{"formula": "Sc4AlGaN6 (scandium aluminum gallium nitride)", "sg": "#12", "case": "biaxially strained by +2.4% in the (001) plane", "xc": "DFT-PBEsol", "softest optical mode frequency at q = 0 (negative if unstable) [cm-1]": 12.58, "mean electronic dielectric constant ε∞": 9.575, "directionally averaged long-wavelength refractive index": 3.094}